Calculated properties

[r²SCAN] Co7Fe3 [C2/m], (510) surface plane: electron work function = 4.85 eV
[r²SCAN] Mo3Y2Si4 [P21/c], (30-2) surface plane: electron work function = 3.71 eV
[r²SCAN] Ga6IrBa [P4/mmm], (112) surface plane: electron work function = 3.91 eV
[r²SCAN] SrAu2Al2 [I4/mmm], (105) surface: electron work function = 3.29 eV